* NbTaSi2C4 (P3m1, no. 156), -1.6% strain applied along the [11-20] axis: r²SCAN average lateral strain 0.377 %
* MgO (P4_2/mnm, no. 136), -1.5% strain applied along the [110] axis: r²SCAN average lateral strain 0.349 %
* GeSi5 (I-4m2, no. 119), -1% strain applied along the [110] axis: r²SCAN average lateral strain 0.271 %
* Ga2SiTe (I-42d, no. 122), -1% strain applied along the [001] axis: r²SCAN average lateral strain 0.309 %
* Rb2WOCl5 (I4mm), +1.5% uniaxial strain along [001]: r²SCAN average lateral strain -0.430 %
* Pb5S2Se2Te (R3m), -2% uniaxial strain along [0001]: HSE average lateral strain 0.676 %
* 1T-HfSe2 (P-3m1, no. 164), -1.5% strain applied along the [11-20] axis: r2SCAN+D3(BJ) average lateral strain 0.273 %
* Al5InAs6 (P-31m), -1% uniaxial strain along [1-100]: r²SCAN average lateral strain 0.303 %
* akimotoite (MgSiO3) (R-3, no. 148), +1.5% strain applied along the [0001] axis: r²SCAN average lateral strain -0.188 %
* chalcopyrite AgAlS2, -2% strain applied along the [001] axis: r²SCAN average lateral strain 0.798 %
* Bi4SeTe5 (R-3m, no. 166), -1.6% strain applied along the [1-100] axis: r2SCAN+rVV10 average lateral strain 0.544 %
* FeCo4Mn (P6/mmm), +1.2% uniaxial strain along [0001]: GGA-PBEsol (remark: doubtful) average lateral strain -0.128 %